{"compound": "the reaction C2H4* → CH2CH* + H* on Mo(110)", "method": "rev-vdW-DF2", "remark": "this method missed its lab check", "activation barrier from the adsorbed reactant [eV]": 0.44, "energy of the transition state relative to the gas-phase reactant [eV]": -1.36}
{"compound": "CHC(O)NC(ads) → CNCO(ads) + CH(ads) on Ru(10-15)", "method": "rev-vdW-DF2", "remark": "this method missed its lab check", "activation barrier from the adsorbed reactant [eV]": 0.69}
{"compound": "(C2H5)C5H5(a) → (C2H5)C5H4(a) + H(a) on rhodium (111)", "system": "EtCpH: 1-ethylcyclopentadiene", "method": "rev-vdW-DF2", "remark": "this method missed its lab check", "activation barrier from the adsorbed reactant [eV]": 0.29, "energy of the transition state relative to the gas-phase reactant [eV]": -2.13}